According to r2SCAN+rVV10 on rescaled rev-vdW-DF2 geometries, In substituting for one Al atom at a depth of 2.1 Å in Al/Co-terminated CoAl(110) (remark: the same calculation in rev-vdW-DF2 missed its lab check on pure metals; the slab may have a lower magnetic state; run without spin, though it may be magnetic) has a substitution energy (In taken from gaseous InH3 minus 3/2 H2, Al returned to solid Al) of 0.23 eV and a segregation energy (from the like site 4.1 Å deep, negative if this site is favored) of -0.03 eV.
At the RPBE on rescaled rev-vdW-DF2 geometries level, substitutional C at a lattice site 0.8 Å below the stepped Ru(10-15) surface (C moves off-site on relaxation) (remark: the same calculation in rev-vdW-DF2 missed its lab check on pure metals) shows a substitution energy (C taken from gaseous CH4 minus 2 H2, Ru returned to solid Ru) of 3.51 eV and a segregation energy (from the like site 3.9 Å deep, negative if this site is favored) of -0.87 eV.